Calculated properties

DD-RSH-CAM predicts that substitutional Pb on the Al site in tetragonal ordered In₀.₅Al₀.₅P (P-4m2) (remark: this method missed its lab check on levels) has a FWHM at room temperature of the luminescence from hole capture by a centre of charge 0 of 0.30 eV.